- amorphous indium gallium zinc oxide with an atomic ratio of In:Ga:Zn = 10:1:1, O vacancy (charge +1; the missing O was bonded to 3 In; nearest metals In at 2.0 Å, In at 2.2 Å, In at 2.3 Å, In at 3.1 Å and In at 3.6 Å): r2SCAN meta-GGA (remark: not checked against measurements; a learned potential made the glass; it may ionize in a larger cell; this form is never the stable one in HSE06) standard deviation of the whole ESR pattern from In, Ga and H hyperfine splittings 254.5 mT, standard deviation of the whole ESR pattern from In, Ga and H hyperfine splittings (without the nucleus that adds most) 57.5 mT, participation ratio of the spin (as a share of a cell of about 180 atoms) 0.072
- m-hafnium(IV) oxide, tungsten on the hafnium site (W_Hf), charge -1, spin 3/2, about C1 symmetry, nucleus: Hf with 7 O at 2.04 to 2.24 Å, 3.15 Å from the atom with the most spin: HSE06 hybrid DFT (remark: hardly checked against measurements for such a metal; the isotropic part lacks core polarization) principal ¹⁷⁷Hf hyperfine value (smallest in size) 7.11 MHz, principal ¹⁷⁷Hf hyperfine value (middle in size) 7.34 MHz, principal ¹⁷⁷Hf hyperfine value (largest in size) 7.72 MHz
- interstitial H defect in the near-interface region of an Al2O3/4H-SiC(0001) stack, 5.2 Å into the 4H-SiC from interface 1, the Si face, (0001), of 4H-SiC against Al2O3, bonded to 1 C + 1 Si at charge +1, bonded to 4 Si at charge -1: HSE06 hybrid DFT (remark: one site in one model) net spin moment (charge state +1) 0.00 μB, length of the H atom's shortest bond, to C (charge state +1) 1.113 Å, intrinsic atomic orbital (IAO) charge of the H atom (charge state +1) 0.25 e
- hcp Ru(0001) / D022 Al3Ta(112) junction, stack given from the bottom upwards, 13:3 matched surface cells, coherency strain up to 2%, azimuthal misorientation 21° between successive crystals' close-packed rows: RPBE (remark: the same calculation in r2SCAN missed its lab check; an idealized interface) work of adhesion (between the lower Ru and the upper Al3Ta) 3.52 J/m²
- 4H-carborundum (P63mc), carbon interstitial (C_i), overall spin moment 0 μB when the defect charge is +2, 1 μB when it is +1: r2SCAN + one-dimensional multiphonon theory with HSE06 coupling (remark: such values missed their lab check badly, and real capture can be far faster) direct multiphonon capture cross-section at 300 K (hole capture at charge +1) 3e-18 cm²
- gaseous Sc(MeCp)⁺, doublet, cation of: (methylcyclopentadienyl)scandium: ωB97X-D3(BJ) Hirshfeld charge on the Sc atom 0.88 e, Hirshfeld charge on the methylcyclopentadienyl ligand 0.12 e, Hirshfeld spin population on the Sc atom 0.90, Hirshfeld spin population on the methylcyclopentadienyl ligand 0.10
- gas-phase abstraction Ir(MeCp)(chd) + NH2 → Ir(cyclo[CH2CHCHCHCHCH])(MeCp) + NH3, chd: 1,3-cyclohexadiene: ωB97X-D3(BJ) Hirshfeld charge on the Ir in the first product 0.15 e, N-H distance (new bond in the second product) 1.01 Å, N-H Mayer bond order (new bond in the second product) 1.00, Hirshfeld charge on the N in the second product -0.33 e
- amorphous InGaZnO4 of low density (4.75 g/cm³), In atom (bonded to 5 O; 2.72 Å from the defect) at interstitial H (charge -1; as a hydroxyl; nearest metals Zn at 2.3 Å, In at 2.6 Å, In at 2.7 Å, In at 2.8 Å and Ga at 2.9 Å): r2SCAN meta-GGA (remark: not checked against measurements; a learned potential made the glass; metals trap two of the electrons, and in HSE06 such forms are almost never as stable as charge +1; includes a lasting rearrangement of the glass; without the cell's charged background, about 0.2 eV higher per unit of positive charge; with the core hole its sign may differ) initial-state In 1s binding-energy shift (relative to its element's mean in the defect-free film) 0.63 eV, initial-state In 1s binding-energy shift (relative to the same atom without the defect) 0.18 eV